DFT results

PBEsol+D3 predicts that AlInGa₂O₆ [#164] (+0.5% isotropic strain within the (0001) plane) (remark: doubtful) has a harmonic average of the effective mass of holes over crystal directions of 1.865 m_e. PBEsol gives Cd [#166] a DOS within ~0.2 eV of EF of 0.336 states/eV per atom, an average band velocity magnitude at EF of 14.30 10⁵ m/s, a second-order elastic constant C11 of 57.24 GPa, a second-order elastic constant C12 of 53.98 GPa, a second-order elastic constant C13 of 53.37 GPa and a second-order elastic constant C33 of 106.5 GPa. HSE06@PBE gives Cs₂ZnBr₄ [#62] a theoretical band gap Eg of 5.06 eV. PBEsol predicts that Hg₄CdSeTe₄ [#82] (remark: without LO-TO splitting) has a highest optical phonon frequency at Γ of 181 1/cm. rev-vdW-DF2 predicts that V₄Se₃Te₅ [#156] has an E_form of -0.44 eV atom⁻¹. r2SCAN gives Na₂Ni₂Ge₂O₇ [#40] a largest local magnetic moment (spin contribution) of 1.690 Bohr magnetons. PET-OMAD-S (machine-learned potential) predicts that V₂O₅ [#59] ([100] axis strained uniaxially by +2%) (remark: doubtful: it relaxed to a cell whose proportions differ from the given one's by over 8%) has a strain-induced change in total energy of 2.400 meV atom⁻¹ and a uniaxial stress (+ tensile, − compressive) of 3.076 GPa. PBE predicts that Zr₂Sn₂S₇Se [#156] has a theoretical smallest direct gap of 0.901 eV.